Calculated properties

r2SCAN meta-GGA predicts that the Cu<sub>2</sub>YbSi<sub>2</sub> (100) surface [I4/mmm] (7.8 Å thick) (remark: doubtful) has a density of states N(E) averaged over approximately E<sub>F</sub> ± 0.2 eV of 1.137 states/eV per atom. r2SCAN+SOC gives the Al<sub>2</sub>InTi<sub>3</sub> (110) surface [P4/mmm] (4.0 Å thick) a density of states N(E) averaged over approximately E<sub>F</sub> ± 0.2 eV of 2.001 states/eV per atom. DFT (PBEsol) predicts that the face-centered cubic nickel (111) surface (14.0 Å thick) has a density of states N(E) averaged over approximately E<sub>F</sub> ± 0.2 eV of 1.733 states/eV per atom, a spin polarization P close to the Fermi level of -80.61 % and a maximum local spin moment of 0.671 μ_B. rev-vdW-DF2 predicts that the (110) surface of ZrAg2In [Fm-3m] (7.1 Å film) has a density of states N(E) averaged over approximately E<sub>F</sub> ± 0.2 eV of 0.699 states/eV per atom. HISS gives the (110) surface of La3AuZn2 [P4/mmm] (7.9 Å film) (remark: doubtful) a density of states N(E) averaged over approximately E<sub>F</sub> ± 0.2 eV of 0.848 states/eV per atom. vdW-DF2 gives the (001) surface of Sc3GeTe2 [Fddd] (18.0 Å film) a density of states N(E) averaged over approximately E<sub>F</sub> ± 0.2 eV of 0.531 states/eV per atom. DFT (PBEsol) predicts that a (110)-oriented film of MoWNbTa (with a thickness of about 9 Å) has a density of states N(E) averaged over approximately E<sub>F</sub> ± 0.2 eV of 0.886 states/eV per atom. r2SCAN+SOC gives the AuTa<sub>8</sub> (110) surface [I4/mmm] (6.8 Å thick) a density of states N(E) averaged over approximately E<sub>F</sub> ± 0.2 eV of 1.183 states/eV per atom.